Q: What does SG4 give for K2CdPb (Cmcm)?
A: The ΔE_f is -0.10 eV atom⁻¹.

Task: estimate the PET-MAD-S 1.6+D3(BJ) (machine-learned potential) result for SrGaSiH (P3m1, #156) (+1.2% biaxial strain in the (10-10) plane) (remark: without LO-TO splitting).
Answer: highest phonon wavenumber at q = 0 (without LO–TO splitting) 1102 cm⁻¹

Q: What does MACE-MPA-0 (machine-learned potential) give for Sc3IrO6 (R-3, #148)?
A: The ΔE_f is -2.89 eV atom⁻¹.

Task: estimate the MVS result for Rb2Na2Cu2SbP (Pm, #6).
Answer: energy at which optical absorption first reaches 10 per micrometre 1.810 eV, reflectivity at 589 nm 23.44 %, refractive index n (λ = 589 nm) 2.781, optical constant k at λ = 589 nm 0.483, refractive index n (λ = 193 nm) 1.325 and optical constant k at λ = 193 nm 1.655